CoNi<sub>4</sub>Cu<sub>4</sub>In<sub>3</sub> in P3m1 (at 3 GPa) was studied in r2SCAN meta-GGA, where its net magnetization equals 0.2 μB per atom.

Sr<sub>2</sub>Mn<sub>4</sub>Si<sub>3</sub>Ge in Amm2 (at 2 GPa) was studied in BEEF-vdW, where its net magnetization equals 0.8 μB per atom.

Within HSE06 hybrid DFT, BaCaMnCoO<sub>5</sub> in I4/mmm is found to have a net magnetization of 0.8 μB per atom.

ScNbMnFe in P42/mmc was studied in TM, where its net magnetization equals 0.1 μB per atom.